DFT results

We ran ωB97M-V/SMD//B3LYP-D4 on the aqueous cleavage of the Si-H bond of Si(GeH3)2(SiH3)-H (a cluster model of SiGe) by water (3 further explicit waters, in pure water, associative path) (remark: this method missed its lab check) and found that its gas-phase electronic term ΔE‡_gas of the Gibbs energy of activation at 25 °C is 135.7 kJ mol⁻¹, its continuum solvation correction ΔΔG_solv to the free-energy barrier at 25 °C is -30.9 kJ mol⁻¹, its ΔZPE term of the free-energy barrier ΔG‡ at 25 °C is -9.9 kJ mol⁻¹, its thermal contribution to the activation enthalpy (excluding zero-point energy) at 25 °C is -1.6 kJ mol⁻¹ and its entropy term (-TΔS) of the free energy barrier at 25 °C is 48.8 kJ mol⁻¹.

When the gas-phase reaction Si(OiPr)4 → SiH(OiPr)3 + Me2CO is calculated with CCSD(T)//PBE0-D3(BJ) (remark: not checked against measurements), the ΔH^‡(298 K), single step is 302.4 kJ mol⁻¹.

When As on Se's site in wurtzite CdSe (P63mc) is calculated with G0W0@r2SCAN + r2SCAN+rVV10 relaxation energies (remark: spin-orbit coupling matters here, and is left out; not converged with the cell's size; not checked against measurements), the trap level Et − Ev (0/1-) is 0.72 eV. As measured, CdSe (P63mc) has a defect level above the valence band of 750 meV, or 0.75 eV (for As, acceptor).

When the etch step (*Si)SiH3 → *SiH + SiH2(g) (SiH2 leaving; once the site has reacted with 2 H2) on Si(100)-(2×1), with one H on each dimer atom (1.18 nm² cell) is calculated with HSE06-D3(BJ)//r2SCAN+rVV10 (remark: r2SCAN+rVV10 missed its lab check on barriers; a lower path may exist; the products lie above the transition state; the saddle covers only part of the step), the activation energy is 1.71 eV and the overall energy barrier (largest increase from any state to a subsequent one, including desorption) is 2.87 eV.

When Al in place of one Pd atom in the top plane of the Pd(100) surface is calculated with BEEF-vdW on rescaled rev-vdW-DF2 geometries (remark: the same calculation in rev-vdW-DF2 missed its lab check on pure metals), the substitution energy of Al for Pd relative to bulk Al and bulk Pd is -2.30 eV and the segregation energy E_seg with respect to the same type of site at a depth of 3.9 Å (negative if this site is favoured) is 0.43 eV.

We ran r2SCAN meta-GGA on In-doped Si (Fd-3m, 9.2×10²⁰ cm⁻³, 1.85 at.% substitutional In) (neutral dopants arranged periodically, fixed undoped r2SCAN cell, without spin-orbit interaction) (remark: not checked against measurements; one dopant per cell can't show mixed charge states) and found that its p/NA is 1.

When the 12 In atoms in amorphous indium gallium zinc oxide with an atomic ratio of In:Ga:Zn = 1:1:4 (sample 4, generated by quenching, no defect introduced) is calculated with r2SCAN meta-GGA (remark: such values missed their lab check, which had only other elements; a learned potential made the glass), the site-averaged absolute value of C_Q for ¹¹⁵In (all In sites) is 202 MHz, the average magnitude of C_Q(¹¹⁵In) for the 5 In atoms bonded to 5 O is 224 MHz and the average magnitude of C_Q(¹¹⁵In) for the 7 In atoms bonded to 6 O is 187 MHz.

When the isolated neutral He–He diatomic system (lowest electronic state found, relative to the separated-atom limit) is calculated with scalar-relativistic PBE0 (remark: the same calculation in r2SCAN missed its lab check on noble gases' repulsion below 80 eV), the energy relative to the separated atoms at R = 1.2 Å is 1.735 eV, the energy relative to the separated atoms at R = 1.3 Å is 1.143 eV, the energy relative to the separated atoms at R = 1.4 Å is 0.748 eV, the energy relative to the separated atoms at R = 1.5 Å is 0.486 eV, the energy relative to the separated atoms at R = 1.6 Å is 0.313 eV and the energy relative to the separated atoms at R = 1.8 Å is 0.125 eV.

When TaI2 adsorbed on Al-terminated Al3Ta(110) is calculated with RPBE//rev-vdW-DF2 (remark: the same calculation in rev-vdW-DF2 missed its lab check), the formation energy w.r.t. Ta(s) + HI(g) + H₂(g) is -1.95 eV.

When migration of the molybdenum interstitial in hexagonal AlNTi₂ (P6₃/mmc) is calculated with optB86b-vdW on r2SCAN geometries (remark: not checked against measurements), the migration barrier within the (001) plane is 0.34 eV and the highest saddle-point energy along the Mo diffusion path relative to bulk Mo is 3.64 eV.

When an oxygen monovacancy (V_{O}) in sapphire (Al₂O₃) (charge +1, spin 1/2, about C2 symmetry, nucleus: Al with 5 O at 1.79 to 1.96 Å, 2.94 Å from the atom with the most spin, mean of 2 alike) is calculated with DD-PBE0 on HSE06 geometries, the ²⁷Al CQ is 5.24 MHz and the atomic spin population (Voronoi partitioning) is 0.110 electrons.

When the gas-phase dissociation GeO2⁺ → GeO + O⁺ is calculated with ωB97M-V//ωB97X-D3(BJ) (remark: not checked against measurements), the D(0 K) is 4.69 eV.

When an N atom (in C4H13N2Si; bonded to 2 C and Si, and to Al of the surface) of reacted SiH(NMe2)3 (split into C4H13N2Si (on Al and N) and C2H6N (on Al)) on bare AlN(101̄0) surface (at a coverage of 1.08/nm²) is calculated with r2SCAN ΔSCF on r2SCAN+rVV10 geometries (remark: its lab check passed, but had no case like this; other products may be lower), the N 1s BE (vs. E_vac of the adsorbate-free surface, one-point calibration to experiment) is 404.34 eV, the ΔBE(N 1s) vs. the substrate peak is 3.24 eV, the ΔBE_initial(N 1s) vs. substrate peak is 2.63 eV and the screening component of the substrate-referenced nitrogen 1s binding-energy shift is 0.61 eV.

When a freestanding [110]-oriented nanowire, 0.45 nm in diameter, of cubic Nb (Im3̄m) (4 atoms/cell, 300 K, I ∥ wire axis) is calculated with RPBE on rescaled r2SCAN geometries (remark: not checked against measurements; the k-mesh may miscount a channel; run without spin, though it may be magnetic), the G_ball is 5.86 G₀, the G_ballistic/A is 2.88 ×10¹⁵ S/m², the conductance per unit cross section relative to bulk in the ballistic limit is 1.57 and the electrical conductivity normalized to the bulk value for the same constant relaxation time is 1.42.

We ran RPBE on a single Ru adatom on Ti-substituted Cu(100) (Ti in 1/4 of the top layer) (remark: the same calculation in r2SCAN+rVV10 missed its lab check on metal adatoms; the adatom is metastable, as it's lower once it enters or rearranges the surface; the added element's arrangement is assumed) and found that its adsorption energy relative to the free atom (negative = bound) is -5.325 eV.

We ran LAK on r2SCAN geometries on an O atom (bonded to 2 In and 1 Zn at 1.98 to 2.14 Å) in InGaZnO₄ in the amorphous state (sample 1, generated by quenching, no defect introduced) (remark: such values missed their lab check; a learned potential made the glass) and found that its C_Q(¹⁷O) is 3.42 MHz.

We ran r2SCAN meta-GGA on hydrogen interstitial near the heterointerface of an amorphous Al₂O₃ film on amorphous InGaZn₄O₇ (amorphous InGaZn₄O₇ layer, 1.2 Å away from interface 1, bonded to 1 oxygen when the charge is +1 and to 1 indium when it is -1) (remark: one site in one model; a metastable level in HSE06; the glass itself may hold the carrier; the same calculation in HSE06 missed its lab check) and found that its 0/-1 CTL referenced to the VBM of amorphous InGaZn₄O₇ is 0.88 eV.

We ran DFT-LDA on perovskite-phase KNbO₃ (pseudomorphic (001) layer, in-plane strain εxx = εyy = 0%, R3m, pseudocubic axes b ≥ a, one domain, constant-strain conditions at 0 K) (remark: the same calculation in r2SCAN+rVV10 missed its lab check; the cell is polar, so this may be a frozen ferroelectric's response) and found that its smallest eigenvalue of the static dielectric tensor is 52.0, its intermediate principal value of the static permittivity tensor is 91.4 and its static dielectric constant εs (largest principal component) is 93.4.

When Te on O's site in beta-Ga2O3 (C2/m) (on the O site with 4 Ga neighbours at a mean 2.01 Å, net spin 0 μB at charge +6 and 1 μB at charge +5, in a metastable form at charge +5) is calculated with r2SCAN meta-GGA (remark: it has rearranged away from the named sites; the same atoms are lower as another defect; one charge is never the lowest (negative U); an unsure charge correction; from an extrapolated curve; such barriers missed their lab check, and real ones can be far lower), the ΔEb for electron capture, q = +6 (classical, from potential energy curves along the configuration coordinate) is 0.06 eV and the Marcus-theory energy barrier to electron capture, initial charge +6 is 0.03 eV.

When Al_Ga point defect in suspended monolayer GaS is calculated with dielectric-dependent range-separated hybrid r2SCAN (remark: such values missed their lab check), the trap level Et − Ev (0/1-) is 4.16 eV, the trap depth Ec − Et (0/1-) is 0.13 eV and the vacuum-aligned ε(0/-1) is -3.17 eV.

When gaseous TaF5(CO) (name: carbonylpentafluorotantalum) is calculated with ωB97M-V without VV10//ωB97X-D3(BJ), the permanent dipole moment is 2.04 D.

When an N atom (bonded to 3 C, and to Al of the surface) of intact adsorbed NMe3 on bare NiAl(110) surface (at a coverage of 1.08/nm²) is calculated with PBEsol ΔSCF on r2SCAN+rVV10 geometries (remark: its lab check passed, but had no case like this; the hole is probably overscreened in this small cell), the BE(N 1s) relative to the Fermi edge with single-line experimental calibration is 400.56 eV.

When the gas-phase dissociation Ni(CO)2(thf)⁺ → Ni(CO)2 + THF⁺ (thf: tetrahydrofuran) is calculated with ωB97M-V//ωB97X-D3(BJ) (remark: not checked against measurements; the double hybrid and the other functionals disagree), the D(0 K) is 3.81 eV.

We ran PBE0-D3(BJ)//ωB97X-D3(BJ) on the gas-phase dissociative ionization e⁻ + AlH2(NH2) → AlH(NH2)⁺ + H + 2 e⁻ (remark: not checked against measurements) and found that its thermodynamic threshold energy at 0 K is 10.39 eV.

We ran RPBE//rev-vdW-DF2 on the reaction Ni(CH2CHCH2)(Cp)* + H* → Ni(CH2CHCH2)* + CpH* on Ni/Si-terminated NiSi(010) (axes b < a < c) (remark: this method puts whole depositions too far uphill) and found that its reaction energy with each species adsorbed separately is -2.00 eV.

When Y,Ge-codoped polar orthorhombic (Pca2_1) Hf₀.₅Zr₀.₅O₂ with Y on 6.25% and Ge on 3.12% of the cation sites and compensating vacancies on 1.56% of the O sites (unstressed, one Zr₁₅Hf₁₄Y₂GeO₆₃ SQS, uniform polarization inversion, SA-type oxygen displacement across the cation planes, Pbcm structure on the path) is calculated with DFT-LDA (remark: the same calculation in r2SCAN+rVV10 missed its lab check; real films switch at far lower fields), the Ec,int from the path's maximum slope, forward direction is 19.7 MV/cm and the intrinsic Ec from the steepest slope of the path (backward) is 18.7 MV/cm.

We ran r2SCAN+rVV10 on SF4 adsorbed on hydroxylated anatase TiO2(001), with 4.7 terminal OH per nm² (coverage 0.78 per nm², intact) (remark: the real surface's reconstruction is left out; at best metastable, as a reacted form is lower in r2SCAN+rVV10) and found that its O-H(surf)···F hydrogen bond length (shortest, H···F) is 1.96 Å and its largest S-F bond length change upon adsorption is 0.063 Å.

We ran LAK on Ru5Si3 (Pbam) (r2SCAN structure, axes c < a < b) and found that its average carrier speed at the Fermi level is 3.10 ×10⁵ m/s.

We ran ωB97M-V//ωB97X-D3(BJ) on WI⁻(g) → W⁻(g) + I(g) (remark: not checked against measurements; includes a large, rough spin-orbit shift; a ground state's spin is unsure) and found that its D(0 K) is 3.61 eV.

When rutile TiO2 with 2 Sc for Ti and 1 O vacancy in 8 formula units (lowest arrangement found, (110) film clamped to the lattice of IrO2, space group Imm2, the ideal rutile cell's axes a ≤ b) is calculated with DFT-LDA (remark: not checked against measurements; for one orientation of the dopants), the a-axis lattice constant is 4.502 Å, the lattice parameter b is 4.502 Å, the c-axis length is 3.141 Å, the volume per formula unit is 31.72 Å3 and the maximum absolute deviation of the lattice angles α, β, γ from 90° is 4.8 degrees.

We ran B2GP-PLYP-D3(BJ)//ωB97X-D3(BJ) on the gas-phase ion-pair formation e⁻ + V(SiH3)Cl3 → V(SiH3)Cl2⁺ (rearranged) + Cl⁻ + e⁻ (remark: not checked against measurements; spin-contaminated) and found that its thermodynamic threshold energy at 0 K is 7.10 eV.

When osmium incorporated on the hafnium sublattice (Os_{Hf}) in monoclinic HfO₂ (net magnetization 1 μB (q = -3), 0 μB (q = -4), metastable geometry for q = -3) is calculated with r2SCAN meta-GGA (remark: one charge is never the lowest (negative U); the host also self-traps holes; such barriers missed their lab check, and real ones can be far lower), the height of the crossing point above the initial-state minimum in the configuration coordinate diagram, hole capture at q = -4 is 2.21 eV and the ΔEb for h⁺ capture (Marcus), initial charge state -4 is 1.98 eV.